DFT results

Ti2TaSn in P4/mmm | HSE06 | formation energy -0.29 eV/atom
Rb2Li2Cd2Se3S in C2 | optB88-vdW (remark: doubtful: it includes the strain energy of another functional's geometry) | formation energy -1.13 eV/atom
In3PAsSb in P3m1, No. 156 | LDA | formation energy -0.14 eV/atom
ordered Mg0.5Zn0.5Y in Fm-3m, No. 225 | MACE-MPA-0 (machine-learned potential) | formation energy -0.20 eV/atom
Hf4ZrS9Te in P3m1 | r2SCAN (remark: doubtful: it includes the strain energy of another functional's geometry) | formation energy -1.74 eV/atom
W3TiV2C6 in P3m1, No. 156 | PBEsol | formation energy -0.26 eV/atom
SrFeCoP2 in I-4m2, No. 119 | rMS-RPBEl | formation energy -0.76 eV/atom
CaIr2BP in I4mm | r2SCAN | formation energy -0.79 eV/atom
Au2In3Sb in P-4m2, No. 115 | PBEsol | formation energy -0.18 eV/atom
Ga2SnSi3O11 in P1 | rVV10 | formation energy -2.29 eV/atom
InAlAsSb in P-4m2 | r2SCAN | formation energy -0.34 eV/atom
NaMgP in P-6m2 | PET-OMAD-S (machine-learned potential) | formation energy -0.40 eV/atom
ScAlN2 in C2/m | LDA (remark: doubtful: it includes the strain energy of another functional's geometry) | formation energy -1.87 eV/atom
CsInBr2 in C2/c, No. 15 | LDA (remark: doubtful: it relaxed to a cell whose proportions differ from the given one's by over 8%) | formation energy -1.40 eV/atom
Ag2Cu3In in P-62m, No. 189 | r2SCAN | formation energy 0.10 eV/atom
AgCuIn2Se2S2 in P1, No. 1 | r2SCAN+rVV10+SOC | formation energy -0.58 eV/atom
Sr4BiTe2Br in I4/mmm, No. 139 | PET-OMat-S (machine-learned potential) | formation energy -1.58 eV/atom
Li2CdZnP2 in R3m | PET-MAD-S 1.6 (machine-learned potential) | formation energy -0.61 eV/atom
Mg3ZrPt4 in Im-3m, No. 229 | PET-OMat-S (machine-learned potential) | formation energy -0.85 eV/atom
KCuAl2Se4 in I-4, No. 82 | HSE06 | formation energy -0.91 eV/atom
ScYO4 in Cm, No. 8 | PBEsol | formation energy -3.00 eV/atom
AgBiS in Pnma, No. 62 | PET-OMat-S (machine-learned potential) | formation energy -0.07 eV/atom
KCdBiCl6 in P312, No. 149 | HSE06 | formation energy -1.37 eV/atom
CuPbF6 in R-3 | PBEsol | formation energy -1.74 eV/atom